Within LDA, CdO8W2Zn (space group P2) is found to have a formation energy of -2.4 eV/atom. AlB2-type titanium diboride was studied in rSCAN, where its density of states within about 0.4 eV of the Fermi level equals 0.123 states/eV per atom. The neutral H interstitial (H_{i}) in molybdenum diarsenide (space group I4/mmm) (27-site supercell, μ_As at the As-rich limit) was studied in PET-OMat-S (machine-learned potential) (remark: doubtful: it includes the strain energy of another functional's geometry), where its formation energy equals 2.4 eV. Within RPBE, the (001) surface of monoclinic HfO2 (space group P21/c) (10.5 Å film) is found to have a theoretical band gap of 4.4 eV. Experimentally, bulk HfO2 (monoclinic, P21/c) has a band gap of 6.0 eV (approximate). Within PBEsol, the (111) face of cuprite (red copper oxide) (7.3-Å-thick slab) is found to have a surface energy of 0.9 J/m2. MgZn3O4 (space group Cmc21) was studied in MACE-MPA-0 (machine-learned potential), where its formation energy equals -1.9 eV/atom. Within WC, the (100) face of PdSi2Ti (space group Pmn21) (3.9-Å-thick slab) is found to have a work function of 4.6 eV. The (11-20) face of 2H-copper aluminum dioxide (7.1-Å-thick slab) was studied in PBEsol, where its ionization potential equals 4.7 eV. Within HSE06, the (11-20) surface of In2PSb (space group P3m1) (8.9 Å film) is found to have a theoretical smallest direct gap of 1.556 eV. Within MACE-MPA-0 (machine-learned potential), a neutral vacancy on the Ga sublattice (VGa) (site 1 of 4) in AlGa4InSb6 (space group P3m1) (36-atom cell, μi = μi(pure element)) is found to have a formation energy of 1.5 eV. Within PBE, the (001) face of MnP-type zirconium monotelluride (10.6-Å-thick slab) is found to have a surface energy of 1.0 J/m2. The (100) surface of IrPd2NiGe2 (space group P4/nmm) (3.7 Å film) was studied in PBEsol, where its surface energy equals 1.6 J/m2.